Calculated properties

r²SCAN on r²SCAN+rVV10 geometries predicts that a surface Ir atom (bonded to 9 Ir, and to N of the adsorbate; 0.2 Å above the adsorbate-free surface's top heavy atom; one of 2 alike) beside intact adsorbed Ti(NMe2)4 on clean Ir(111) (surface coverage 0.98 nm⁻²) has a Bader charge of Ir (ground state) of 0.01 e and a Bader charge of Ir (with the core hole, counting its charge) of -0.13 e.